{"formula": "Sr2FeRuO6", "sg": "Fm-3m, #225", "xc": "r2SCAN+U", "electrons per atom (filled shells, Fe 3d)": 5.6, "band centre from the valence band top (filled shells, Fe 3d) [eV]": -5.99, "electrons per atom (filled shells, Ru 4d)": 5.5, "band centre from the valence band top (filled shells, Ru 4d) [eV]": -4.33, "electrons per atom (filled shells, O 2p)": 5.1, "band centre from the valence band top (filled shells, O 2p) [eV]": -2.90}